First-principles data

| compound | case | functional | remark | min E_seg vs. substitutional solute in bulk TiSi2 (E_seg < 0: segregation favored) [eV] |
|---|---|---|---|---|
| TiSi2 (Strukturbericht C54), (131) twin boundary, Al on Ti site | one solute atom per 0.73 nm², Miller indices for the setting with short a, intermediate b and long c | DFT (r2SCAN) | not checked against measurements | -0.56 |